Q: What does r2SCAN+rVV10 give for HCl-exposed a-HfO2 (initially 6.7 OH/nm²), HCl uptake 3.3 nm⁻² (A = 1.20 nm² per surface cell) (remark: a rebuilt layer, which a real surface needn't reach; from a provisional projection; one patch of a glass that a learned potential made)?
A: The mean H-O ICOHP (added H bonded to 1 O) is -8.94 eV and the mean H-O bond order ICOBI (added H bonded to 1 O) is 0.71.

Task: estimate the r2SCAN+rVV10 result for hydroxylated wurtzite ZnO(0001), with 5.6 bridging OH per nm², after adsorbing 3.7 HCl per nm² (1.08 nm² cell) (remark: a rebuilt layer, which a real surface needn't reach; from a provisional projection; the polar slab has an unscreened field).
Answer: mean H-O ICOHP (added H bonded to 1 O) -8.72 eV and mean H-O bond order ICOBI (added H bonded to 1 O) 0.69

Task: estimate the r2SCAN+rVV10 result for the hydroxylated β-Ga2O3(010) surface (initially 5.8 terminal OH nm⁻² and 5.8 bridging OH nm⁻²) at an adsorbed HF coverage of 1.5 nm⁻² (A = 1.37 nm² per surface cell) (remark: from a provisional projection).
Answer: mean H-O ICOHP (added H bonded to 1 O) -9.24 eV and mean H-O bond order ICOBI (added H bonded to 1 O) 0.75

Task: estimate the r2SCAN+rVV10 result for HF-dosed SiO2 (0001) surface (α-quartz, initially 9.7 geminal Si-OH per nm²) after adsorption of 5.6 HF per nm² (A = 1.44 nm² per surface cell) (remark: from a provisional projection).
Answer: mean H-O ICOHP (added H bonded to 1 O) -9.04 eV and mean H-O bond order ICOBI (added H bonded to 1 O) 0.73